compound, space group, system, functional, remark, result
(001) Zr2MoGe6 surface, C222, 6.9 Å thin film, PBEsol+DMFT, -, largest screened d-shell local moment in the paramagnetic phase 0.173 μ_B; largest instantaneous d-shell magnetic moment 1.786 μ_B; effective mass enhancement 1.037
(100) BaMnRhP2 surface, I-4m2, 3.9 Å thin film, PBEsol+DMFT, -, largest screened d-shell local moment in the paramagnetic phase 3.359 μ_B; largest instantaneous d-shell magnetic moment 3.539 μ_B
breathing pyrochlore CuInCr4S8, -, "Cl atom occupying a S lattice site (next to 3 Cr and 1 In), 1 out of 16", PBEsol+DMFT, -, largest screened d-shell local moment in the paramagnetic phase 3.519 μ_B; largest instantaneous d-shell magnetic moment 3.689 μ_B
V2TaMoS8, Pmm2, "As atom occupying a S lattice site (site 4 of 4), 1 out of 16", PBEsol+DMFT, -, largest screened d-shell local moment in the paramagnetic phase 0.368 μ_B; largest instantaneous d-shell magnetic moment 1.857 μ_B
MnNi2Zn, I4/mmm, "(100) surface, 5.6 Å film", PBEsol+DMFT, -, largest screened d-shell local moment in the paramagnetic phase 3.788 μ_B; largest instantaneous d-shell magnetic moment 3.880 μ_B
Nb2VSe4, C2/m, -, PBEsol+DMFT, not the ground state, largest screened d-shell local moment in the paramagnetic phase 2.589 μ_B; largest instantaneous d-shell magnetic moment 2.854 μ_B
TaCrGaC, P-6m2, "W atom occupying a Ta lattice site, 1 out of 8", PBEsol+DMFT, -, largest screened d-shell local moment in the paramagnetic phase 1.062 μ_B; largest instantaneous d-shell magnetic moment 2.230 μ_B
KNiAu3C6N6, P312, "neutral H interstitial, 34-atom cell", PBEsol+DMFT, -, largest screened d-shell local moment in the paramagnetic phase 1.813 μ_B; largest instantaneous d-shell magnetic moment 1.896 μ_B
Mn3Fe4Pd3Ni4, P4mm, -, PBEsol+DMFT, -, largest screened d-shell local moment in the paramagnetic phase 3.678 μ_B; largest instantaneous d-shell magnetic moment 3.803 μ_B
(010) Zr4TiZn surface, Cmmm, 12.9 Å thin film, PBEsol+DMFT, -, largest screened d-shell local moment in the paramagnetic phase 0.325 μ_B; largest instantaneous d-shell magnetic moment 1.692 μ_B; effective mass enhancement 1.052
Li2MnBr5, Cm, "Cd atom occupying a Mn lattice site, 1 out of 4", PBEsol+DMFT, -, largest screened d-shell local moment in the paramagnetic phase 4.201 μ_B; largest instantaneous d-shell magnetic moment 4.288 μ_B
Mo5Cr3N8, Pmm2, "neutral Mo vacancy (site 4 of 4), 32-atom cell", PBEsol+DMFT, -, largest screened d-shell local moment in the paramagnetic phase 1.611 μ_B; largest instantaneous d-shell magnetic moment 2.343 μ_B
(11-20) NiAgCu2 surface, R-3m, 3.9 Å thin film, PBEsol+DMFT, -, largest screened d-shell local moment in the paramagnetic phase 0.608 μ_B; largest instantaneous d-shell magnetic moment 1.017 μ_B; effective mass enhancement 2.604
(110) β-nickel(II) pyrophosphate surface, -, 9.9 Å thin film, PBEsol+DMFT, not the ground state, largest screened d-shell local moment in the paramagnetic phase 1.914 μ_B; largest instantaneous d-shell magnetic moment 1.937 μ_B
HfCo6As4, P-6m2, -, PBEsol+DMFT, -, largest screened d-shell local moment in the paramagnetic phase 0.213 μ_B; largest instantaneous d-shell magnetic moment 1.394 μ_B
NbMn4In, F-43m, "Ge substituting for In, 1 in 4", PBEsol+DMFT, -, largest screened d-shell local moment in the paramagnetic phase 0.969 μ_B; largest instantaneous d-shell magnetic moment 2.222 μ_B
(110) RhAl8 surface, I4/mmm, 11.9 Å thin film, PBEsol+DMFT, -, largest screened d-shell local moment in the paramagnetic phase 0.009 μ_B; largest instantaneous d-shell magnetic moment 1.139 μ_B; effective mass enhancement 1.013
SrLaFeSnO6, Pc, "neutral O vacancy (site 4 of 6), 40-atom cell", PBEsol+DMFT, not the ground state, largest screened d-shell local moment in the paramagnetic phase 4.700 μ_B; largest instantaneous d-shell magnetic moment 4.728 μ_B
Sc2NiAs, -, "(010) slab, about 9 Å thick, orientation given in the ordered crystal's axes, with platinum in place of the outermost nickel", PBEsol+DMFT, -, largest screened d-shell local moment in the paramagnetic phase 0.056 μ_B; largest instantaneous d-shell magnetic moment 1.018 μ_B; effective mass enhancement 1.027
HfCoNi4, F-43m, -, PBEsol+DMFT, -, largest screened d-shell local moment in the paramagnetic phase 1.536 μ_B; largest instantaneous d-shell magnetic moment 1.814 μ_B
L12 Mn3Ge, -, "Sn atom occupying a Mn lattice site, 1 out of 24", PBEsol+DMFT, -, largest screened d-shell local moment in the paramagnetic phase 3.110 μ_B; largest instantaneous d-shell magnetic moment 3.381 μ_B
FeRhAl2, P4/mmm, "(110) surface, 8.2 Å film", PBEsol+DMFT, -, largest screened d-shell local moment in the paramagnetic phase 1.823 μ_B; largest instantaneous d-shell magnetic moment 2.286 μ_B; effective mass enhancement 3.481
Mg3MoO6, R-3, "neutral Mg self-interstitial, cell size N_atoms = 40", PBEsol+DMFT, -, largest screened d-shell local moment in the paramagnetic phase 0.844 μ_B; largest instantaneous d-shell magnetic moment 1.621 μ_B
VIn7Se8, Cm, far configuration, PBEsol+DMFT, -, largest screened d-shell local moment in the paramagnetic phase 2.198 μ_B; largest instantaneous d-shell magnetic moment 2.516 μ_B
chromium sulfide chloride, Pmmn, "neutral S antisite on the Cl site, cell size N_atoms = 24", PBEsol+DMFT, -, largest screened d-shell local moment in the paramagnetic phase 3.130 μ_B; largest instantaneous d-shell magnetic moment 3.329 μ_B
sanguite (KCuCl3), P21/c, "(001) surface, 8.6 Å film", PBEsol+DMFT, not the ground state, largest screened d-shell local moment in the paramagnetic phase 0.043 μ_B; largest instantaneous d-shell magnetic moment 0.468 μ_B
VCoPtPd, I-4m2, "(100) surface, 5.6 Å film", PBEsol+DMFT, -, largest screened d-shell local moment in the paramagnetic phase 1.665 μ_B; largest instantaneous d-shell magnetic moment 2.465 μ_B; effective mass enhancement 2.472
FeNb2S6, C2/m, "atomically thin sheet, N = 2 layers", PBEsol+DMFT, -, largest screened d-shell local moment in the paramagnetic phase 2.135 μ_B; largest instantaneous d-shell magnetic moment 2.424 μ_B
cubic perovskite BaNbO3, Pm-3m, "Mo atom occupying a Nb lattice site, 1 out of 8", PBEsol+DMFT, -, largest screened d-shell local moment in the paramagnetic phase 1.616 μ_B; largest instantaneous d-shell magnetic moment 2.253 μ_B
Co2NiAl, P4/mmm, "neutral Co antisite on the Ni site, cell size N_atoms = 32", PBEsol+DMFT, -, largest screened d-shell local moment in the paramagnetic phase 0.705 μ_B; largest instantaneous d-shell magnetic moment 1.538 μ_B
(110) Ir8Cu surface, I4/mmm, 11.4 Å thin film, PBEsol+DMFT, -, largest screened d-shell local moment in the paramagnetic phase 0.012 μ_B; largest instantaneous d-shell magnetic moment 0.396 μ_B; effective mass enhancement 1.001
ZrCoBC, P4/nmm, -, PBEsol+DMFT, -, largest screened d-shell local moment in the paramagnetic phase 0.131 μ_B; largest instantaneous d-shell magnetic moment 1.413 μ_B; effective mass enhancement 1.322